Q: What does DD-PBE0 on HSE06 geometries give for the (Si_Ga + Li_Ga) complex in beta-Ga₂O₃ (C2/m, #12) (charge +1, spin 1, on the Ga site with 4 O at a mean 1.84 Å and the Ga site with 4 O at a mean 1.84 Å, about C1 symmetry)?
A: The total spin population on the Ga atoms is -0.04 electrons, the total spin population on the Li atoms is 0.00 electrons, the total spin population on the O atoms is 2.04 electrons and the total spin population on the Si atoms is 0.00 electrons.

Task: estimate the PBEsol on HSE06 geometries result for the (Sn_Ga + Li_Ga) complex in GaN (charge 0, spin 1/2, about C1 symmetry).
Answer: total spin population on the Ga atoms 0.00 electrons, total spin population on the Li atoms 0.02 electrons, total spin population on the N atoms 0.98 electrons and total spin population on the Sn atoms 0.00 electrons

Q: What does HSE06 give for W on Ga's site in InGaZnO4 (P2/m) (Ga and Zn ordered in rows, charge +1, spin 1, about Cs symmetry)?
A: The total spin population on the Ga atoms is 0.03 electrons, the total spin population on the In atoms is 0.02 electrons, the total spin population on the O atoms is 0.45 electrons, the total spin population on the W atoms is 1.49 electrons and the total spin population on the Zn atoms is 0.02 electrons.

Q: What does r2SCAN on HSE06 geometries give for Ge on P's site in zinc-blende GaP (F-43m) (charge 0, spin 1/2, about C1 symmetry) (remark: sensitive to the k-mesh)?
A: The total spin population on the Ga atoms is 0.22 electrons, the total spin population on the Ge atoms is 0.21 electrons and the total spin population on the P atoms is 0.57 electrons.